chalcopyrite copper indium disulfide, (110) surface plane, 7.8 Å film / r2SCAN / mean distance to the nearest neighbour: 2.297 Å / distance between the film's outermost nuclei: 6.268 Å / shortest distance between two atoms: 2.201 Å
FeCoTe2 (space group P-4m2), sheet, 3 layers / rev-vdW-DF2 (remark: doubtful) / mean distance to the nearest neighbour: 2.465 Å / height between the outermost atoms: 15.10 Å / mean spacing of the layers: 5.967 Å
orthorhombic dicobalt phosphide, (001) surface plane, 9.8 Å film / PBEsol / mean distance to the nearest neighbour: 2.167 Å / distance between the film's outermost nuclei: 8.297 Å / shortest distance between two atoms: 2.121 Å
AlYO3 (space group P3m1), (11-20) surface plane, 9.9 Å film / PBEsol / mean distance to the nearest neighbour: 1.856 Å / distance between the film's outermost nuclei: 10.16 Å / shortest distance between two atoms: 1.714 Å
2H-tungsten(IV) telluride, 2D form, 3 layers / rev-vdW-DF2 / mean distance to the nearest neighbour: 2.742 Å / height between the outermost atoms: 17.80 Å / mean spacing of the layers: 7.075 Å
C40 tantalum disilicide (space group P6_222), (0001) surface plane, 13.1 Å film / PBEsol / mean distance to the nearest neighbour: 2.572 Å / distance between the film's outermost nuclei: 11.12 Å / shortest distance between two atoms: 2.519 Å
CoVP2 (space group P63/mmc), (11-20) surface, 4.9 Å film / PBE / mean distance to the nearest neighbour: 2.226 Å / distance between the film's outermost nuclei: 3.691 Å / shortest distance between two atoms: 2.160 Å
HfZrCN (space group Pmn2_1), (100) surface plane, 8.1 Å film / PBE / mean distance to the nearest neighbour: 2.170 Å / distance between the film's outermost nuclei: 6.399 Å / shortest distance between two atoms: 2.057 Å
ordered Cd0.75Zn0.25Te (space group Cm), (010) surface plane, 4.5 Å film / PBEsol / mean distance to the nearest neighbour: 2.646 Å / distance between the film's outermost nuclei: 3.277 Å / shortest distance between two atoms: 2.554 Å
TiNiGeSi (space group Pmn2_1), (100) surface plane, 5.8 Å film / r2SCAN / mean distance to the nearest neighbour: 2.423 Å / distance between the film's outermost nuclei: 4.322 Å / shortest distance between two atoms: 2.285 Å
AgCu2Sn2 (space group C2/m), (100) surface plane, 7.7 Å film / PBEsol / mean distance to the nearest neighbour: 2.702 Å / distance between the film's outermost nuclei: 6.494 Å / shortest distance between two atoms: 2.649 Å
clinopyroxene magnesium metagermanate, (001) surface plane, 10.2 Å film / PBEsol / mean distance to the nearest neighbour: 1.794 Å / distance between the film's outermost nuclei: 9.027 Å / shortest distance between two atoms: 1.699 Å
elemental tantalum, (001) slab, about 13 Å thick, with In for the outermost Ta / PBEsol / mean distance to the nearest neighbour: 2.829 Å / height between the outermost atoms: 11.57 Å / distance from a replaced site to the nearest atom of the rest of the film: 2.929 Å
C54 titanium disilicide (space group Fddd), (010) surface plane, 8.2 Å film / PBEsol / mean distance to the nearest neighbour: 2.492 Å / distance between the film's outermost nuclei: 7.079 Å / shortest distance between two atoms: 2.481 Å
θ-Al2Cu (space group I4/mcm), (100) surface plane, 6.1 Å film / PBE / mean distance to the nearest neighbour: 2.523 Å / distance between the film's outermost nuclei: 4.697 Å / shortest distance between two atoms: 2.443 Å
tin(II) oxide (space group Pmn2_1), 2D form, 3 layers / PBE+D3(BJ) / mean distance to the nearest neighbour: 2.141 Å / height between the outermost atoms: 14.05 Å / mean spacing of the layers: 5.694 Å